ScZnIn in P31m, Ag-on-Zn substitution (Ag_Zn) (next to 3 In and 6 Sc), sublattice concentration 1/9 by r2SCAN+SOC (remark: doubtful: it includes the strain energy of another functional's geometry) => substitution energy E_sub 0.09 eV
ScV2B6 in P6/mmm, Zr substituting for V, 1 in 12 by r2SCAN+rVV10 => substitution energy E_sub -0.35 eV
Hf₂NbS₃Te₃ in P3m1, Bi-on-Te substitution (Bi_Te) (site 2 of 3), sublattice concentration 1/12 by LDA (remark: doubtful: it includes the strain energy of another functional's geometry) => substitution energy E_sub 1.04 eV
ScCo4Sb2 in P42/mnm, Nb substituting for Sc, 1 in 4 by GGA-PBEsol => substitution energy E_sub 1.83 eV
BiTeSe4 in P-1, Pb substituting for Bi, 1 in 6 by MACE-MPA-0 (machine-learned potential) (remark: doubtful: it includes the strain energy of another functional's geometry) => substitution energy E_sub 0.30 eV
Sc5Si2Sb in Fmmm, Hf substituting for Sc (9-fold site), 1 in 20 by SevenNet-0 (machine-learned potential) => substitution energy E_sub 0.29 eV
Y₂CSe in P6₃/mmc, N-on-C substitution (N_C), sublattice concentration 1/8 by PET-MAD-S 1.6+D3(BJ) (machine-learned potential) => substitution energy E_sub -2.85 eV
Mo₂SSeTe₂, Cl-on-Se substitution (Cl_Se) in a sheet, sublattice concentration 1/6 by HSE06 (remark: doubtful: it includes the strain energy of another functional's geometry) => substitution energy E_sub 1.25 eV
Y₆ZnTe₂ in P-62m, Se-on-Te substitution (Se_Te), sublattice concentration 1/6 by LDA (remark: doubtful: it includes the strain energy of another functional's geometry) => substitution energy E_sub -0.21 eV
Zr₂PdAl₃ in R-3m, vanadium-on-Zr substitution, sublattice concentration 1/8 by GGA-PBEsol => substitution energy E_sub 1.21 eV
Cd₅HgS₃Se₃ in Cm, In-on-Cd substitution (In_Cd) (site 1 of 5), sublattice concentration 1/15 by HSE06 => substitution energy E_sub 0.90 eV
InSn₂Sb₃ in I4/mmm, Te-on-Sb substitution (Te_Sb) (next to 1 In and 5 Sn), sublattice concentration 1/15 by HSE06 (remark: doubtful: it includes the strain energy of another functional's geometry) => substitution energy E_sub -0.64 eV
Ag₅In in R3m, Zn-on-In substitution (Zn_In), sublattice concentration 1/4 by r²SCAN (remark: doubtful) => substitution energy E_sub -0.20 eV
stannite-type CZTS, Ag-on-Cu substitution (Ag_Cu), sublattice concentration 1/10 by HSE06 (remark: doubtful: it includes the strain energy of another functional's geometry) => substitution energy E_sub 0.52 eV
NiGa5 in I4/mcm, Co substituting for Ni, 1 in 4 by r²SCAN (remark: doubtful) => substitution energy E_sub 0.29 eV
Pt₂AgB in P2₁/m, Pb-on-Ag substitution (Pb_Ag), sublattice concentration 1/8 by HSE06 => substitution energy E_sub 0.42 eV